Q: What does HSE06 give for a Ge vacancy with added 3 H near the interface of pseudomorphic Si0.5Ge0.5 on Si(001) (distance from interface 1 into the Si0.5Ge0.5: 3.5 Å) (remark: one site in one model; a nearby site is lower; a lower state of another sort isn't counted; not checked against measurements)?
A: The total binding energy with respect to 3 isolated H atoms (positive = stable), with the charge state held at 0 is 8.21 eV and the dissociation energy into 3 free H atoms, Fermi level at the VBM of Si0.5Ge0.5 is 8.21 eV.